[GGA-PBE] 4H(b)-tantalum diselenide, -3.6% isotropic strain within the (0001) plane: electronic density of states near the Fermi level (within about 0.4 eV) = 0.494 states/eV per atom